Calculated properties

- MgHfO3 (R-3), (10-11) surface, 13.1 Å film: r²SCAN E_vac − E_VBM 6.53 eV
- GaInPAs(100) surface (Pmm2, orthorhombic), 10.1 Å thick film: optPBE-vdW E_vac − E_VBM 5.10 eV
- Al4P2AsSb (P3m1), (11-20) surface, 6.0 Å film: HSE06 E_vac − E_VBM 5.61 eV
- ZrHfS2Se2 (Pm, monoclinic), two-dimensional crystal, 2L: vdW-DF3-opt2 E_vac − E_VBM 6.01 eV
- GaInCu2Se2Te2(100) surface (C2, monoclinic), 5.9 Å thick film: HSE06 E_vac − E_VBM 5.22 eV
- HgCd2S3(11-20) surface (P3m1, trigonal), 8.3 Å thick film: PBEsol E_vac − E_VBM 5.83 eV
- HgCaSrP2(100) surface (Cmc21, orthorhombic), 8.5 Å thick film: r2SCAN+D4 E_vac − E_VBM 4.02 eV
- SrBaLi2Sb2(11-20) surface (P-3m1, trigonal), 4.8 Å thick film: HSE06 E_vac − E_VBM 3.42 eV